Simulation summary

According to PBEsol+D3(BJ), BCl3 (P63/m) (remark: without LO-TO splitting) has an ω_max(Γ) of 927 cm^-1.
At the DFT (PBEsol) level, Y2BiO2 (I4/mmm) (remark: without LO-TO splitting) shows an ω_max(Γ) of 535 cm^-1.
At the GFN1-xTB (tight binding) level, ordered In0.75Al0.25P (R3m) (remark: without LO-TO splitting) shows an ω_max(Γ) of 371 cm^-1.
According to DFT (PBEsol), PtLa2Te (R-3m) (remark: without LO-TO splitting) has an ω_max(Γ) of 143 cm^-1.